Calculated properties

PET-OMat-S (machine-learned potential) gives In₅Mg₄Zn (P4/mmm, No. 123) (remark: doubtful: it relaxed to a cell whose proportions differ from the given one's by over 8%) a formation enthalpy of -0.06 eV/atom.